Calculated properties

Ti2TaMo3 (Cmmm) / TM / computed band gap 0.00 eV